According to r2SCAN meta-GGA, SnK₂F₄ (Cc) has a total magnetic moment per atom of 0.00 Bohr magnetons per atom.
According to r2SCAN+rVV10, Ge₁₅Se₂ (P3̄m1) has a total magnetic moment per atom of 0.00 Bohr magnetons per atom.
According to r2SCAN meta-GGA, Pb3P4O13 (P1) has a total magnetic moment per atom of 0.00 Bohr magnetons per atom.
At the r2SCAN meta-GGA level, AcO (Fm-3m) shows a total magnetic moment per atom of 0.00 Bohr magnetons per atom.
According to r2SCAN meta-GGA, MgTlLiNaSbSe₄ (R3m) has a total magnetic moment per atom of 0.00 Bohr magnetons per atom.
At the HSE06 hybrid DFT level, V₇La₂₃CaBO₄₈ (Pm) shows a total magnetic moment per atom of 0.16 Bohr magnetons per atom.
According to r2SCAN meta-GGA, W9Al (P4/mmm) has a total magnetic moment per atom of 0.00 Bohr magnetons per atom.
At the DFT (PBEsol) level, GaIrMg (Pnma) shows a total magnetic moment per atom of 0.00 Bohr magnetons per atom.
According to HSE06 hybrid DFT, tetragonal LiMnO2 (I41/amd) has a total magnetic moment per atom of 0.00 Bohr magnetons per atom.
At the r2SCAN+rVV10 level, SrYSi2Te6 (R3) shows a total magnetic moment per atom of 0.00 Bohr magnetons per atom.
At the r2SCAN meta-GGA level, AlCoY (Pnma) shows a total magnetic moment per atom of 0.00 Bohr magnetons per atom.
At the r2SCAN+U+rVV10 level, CuV2O6 (P-1) shows a total magnetic moment per atom of 0.00 Bohr magnetons per atom.